First-principles data

InAl2As2Sb (space group P3m1), V_{Sb}^{×} (next to 1 Al and 3 In), 48-atom simulation cell, with respect to the elemental phases; LDA (remark: doubtful: it includes the strain energy of another functional's geometry); ΔE_f: 1.09 eV
Co7Ni5 (space group Pmm2), V_{Co}^{×} (site 1 of 5), 36-atom cell, Ni-rich growth conditions; HSE (remark: doubtful: it includes the strain energy of another functional's geometry); ΔE_f: 0.46 eV
Pb6S5Te (space group C2/m), neutral Pb vacancy (site 1 of 2), 36-atom cell, from the pure elements; GGA-PBEsol; ΔE_f: 2.12 eV
V6AuSi (space group Pm-3), Si_{Au}^{×}, 32-atom simulation cell, with respect to the elemental phases; r2SCAN+D3(BJ) (remark: doubtful: it includes the strain energy of another functional's geometry); ΔE_f: -1.86 eV